DFT results

- non-crystalline In–Ga–Zn oxide with [In]:[Ga]:[Zn] = 1:2:1, O atom (bonded to 2 In, 1 Ga and 1 Zn at 1.91 to 2.20 Å), defect-free, quenched sample 7: LAK on r2SCAN geometries (remark: such values missed their lab check; a learned potential made the glass) quadrupole coupling C_Q of ¹⁷O -2.36 MHz
- hexagonal lanthanum sesquioxide in P-3m1, No. 164, defect pair of an Al substitutional on La and a Hf substitutional on La (Al(La)–Hf(La)), charge +1: r²SCAN Bader charge of O (one atom 3.8 Å from the defect's centre) -1.41 e, Bader charge of La (mean over 2 atoms 4.2 Å from the defect's centre) 2.09 e, Bader charge of O (mean over 2 atoms 4.4 Å from the defect's centre) -1.38 e, Bader charge of La (one atom 4.9 Å from the defect's centre) 2.09 e, Bader charge of O (one atom 5.3 Å from the defect's centre) -1.40 e
- the gas-phase reaction Ga(SiH3)3 → Ga(SiH3)2 + SiH3: a collision-limit estimate on ωB97M(2)//PBE0-D3(BJ) (remark: not checked against measurements) log10 of an upper bound on the high-pressure rate constant in s⁻¹ (200 °C) -12.3, log10 of an upper bound on the high-pressure rate constant in s⁻¹ (300 °C) -6.9, log10 of an upper bound on the high-pressure rate constant in s⁻¹ (400 °C) -3.1
- fluorinated alpha-Al2O3(0001), 10.2 F/nm², ligand transfer F* + SiCl(CH3)3 → Cl* + SiF(CH3)3, which hands Cl to a top Al atom (originally bonded to 2 O and 2 F), 1.37 nm² cell: transition-state theory on RPBE//r2SCAN+rVV10 (remark: r2SCAN+rVV10 missed its lab check on barriers; the starting site has a lower form) log10 of the rate of crossing the barrier in s⁻¹ (from the gas at 1 Torr, per free site, 150 °C) -8.2, log10 of the rate of crossing the barrier in s⁻¹ (from the gas at 1 Torr, per free site, 250 °C) -6.5, log10 of the rate of crossing the barrier in s⁻¹ (from the gas at 1 Torr, per free site, 350 °C) -5.4